With rSCAN, we obtain for YAgTeS (#35) a calculated energy band gap of 0.8 eV.
Calculations on the (11-20) TlCoBiCl6 surface (#149) (slab thickness = 13.4 Å) with HSE yield a calculated energy band gap of 4.0 eV.
Calculations on the (001) Ta2W3Si10 surface (#12) (slab thickness = 10.2 Å) with mTASK yield a calculated energy band gap of 0.0 eV.
With r2SCAN+SOC, we obtain for the (100) MgPtPd4 surface (#65) (slab thickness = 5.9 Å) a calculated energy band gap of 0.0 eV.
Calculations on the (010) CsVCl6 surface (#12) (slab thickness = 17.2 Å) with HSE03 yield a calculated energy band gap of 1.7 eV.
With HSE, we obtain for TaMoN2 (#3) a calculated energy band gap of 0.0 eV.
With LDA, we obtain for PbGe2Se3 (Cmcm) a calculated energy band gap of 0.0 eV.
Calculations on HfZrTiNi4As2P2 (#6) with HSE yield a calculated energy band gap of 0.0 eV.